{"compound": "monolayer MoS2 on a polar monolayer of CuInP2S6", "system": "2×2 on 1×1 cells, the polar layer strained to fit, the polar layer's dipole away from MoS2, which lies on its side without the Cu", "method": "HSE06 on r²SCAN+rVV10 geometries", "remark": "not checked against measurements", "valence band maximum relative to the vacuum above (at Γ in the supercell's folded zone) [eV]": -6.368, "share of the valence band maximum on layer 1 from the bottom [%]": 4, "share of the valence band maximum on layer 2 from the bottom [%]": 96, "conduction band minimum relative to the vacuum above (at Γ in the supercell's folded zone) [eV]": -4.820, "share of the conduction band minimum on layer 1 from the bottom [%]": 98, "share of the conduction band minimum on layer 2 from the bottom [%]": 2}
{"compound": "4-layer stack of InSe in AbbA CaaC AbbA BccB stacking", "system": "anion positions in capital letters, lowest atomic plane first", "method": "LDA", "remark": "not checked against measurements", "valence band maximum relative to the vacuum above [eV]": -5.550, "conduction band minimum relative to the vacuum above [eV]": -4.873}
{"compound": "single GeS sheet adopting the SnS crystal structure", "system": "armchair strain: -2%, zigzag axis: fixed, ions relaxed, initial structure: polar", "method": "PBEsol", "remark": "not checked against measurements", "valence band maximum relative to the vacuum above [eV]": -4.469, "conduction band minimum relative to the vacuum above [eV]": -3.304}
{"compound": "monolayer WS2 on a polar monolayer of CuInP2Se6", "system": "2×2 on 1×1 cells, the polar layer strained to fit, the polar layer's dipole away from WS2, which lies on its side without the Cu", "method": "r²SCAN+rVV10", "remark": "not checked against measurements", "valence band maximum relative to the vacuum above (at Γ in the supercell's folded zone) [eV]": -5.909, "share of the valence band maximum on layer 1 from the bottom [%]": 6, "share of the valence band maximum on layer 2 from the bottom [%]": 94, "conduction band minimum relative to the vacuum above (at Γ in the supercell's folded zone) [eV]": -4.425, "share of the conduction band minimum on layer 1 from the bottom [%]": 98, "share of the conduction band minimum on layer 2 from the bottom [%]": 2}
{"compound": "5-layer stack of BN in Ab Ba Ac Ca Ac stacking", "system": "anion positions in capital letters, lowest atomic plane first", "method": "HSE06 on r²SCAN+rVV10 geometries", "remark": "not checked against measurements", "valence band maximum relative to the vacuum above (at 0.95 of the way from Γ to K) [eV]": -6.507, "share of the valence band maximum on layer 1 from the bottom [%]": 61, "share of the valence band maximum on layer 2 from the bottom [%]": 38, "share of the valence band maximum on layer 3 from the bottom [%]": 1, "share of the valence band maximum on layer 4 from the bottom [%]": 0.00, "share of the valence band maximum on layer 5 from the bottom [%]": 0.00}
{"compound": "a bilayer of H-WSTe (Te-W-S from the bottom) on WSe2 in AbA BaB stacking", "system": "sites lettered from the bottom, anions in capitals, strained to a common lattice", "method": "optB86b-vdW", "remark": "not checked against measurements", "valence band maximum relative to the vacuum above [eV]": -5.958, "conduction band minimum relative to the vacuum above [eV]": -5.061}
{"compound": "multilayer MoSe2 with 5 layers in AbA–BcB–AbA–BcB–AbA registry", "system": "anion positions in capital letters, lowest atomic plane first", "method": "rev-vdW-DF2 with spin-orbit coupling", "remark": "not checked against measurements", "valence band maximum relative to the vacuum above (at Γ) [eV]": -5.175, "share of the valence band maximum on layer 1 from the bottom [%]": 6, "share of the valence band maximum on layer 2 from the bottom [%]": 27, "share of the valence band maximum on layer 3 from the bottom [%]": 35, "share of the valence band maximum on layer 4 from the bottom [%]": 27, "share of the valence band maximum on layer 5 from the bottom [%]": 6}
{"compound": "single GeSe sheet adopting the SnS crystal structure", "system": "ε_biaxial = +2%, optimised from a polar initial guess", "method": "r²SCAN+rVV10", "remark": "not checked against measurements", "valence band maximum relative to the vacuum above (at 0.76 of the way from Γ to X) [eV]": -5.212, "conduction band minimum relative to the vacuum above (at 0.76 of the way from Γ to X) [eV]": -3.329}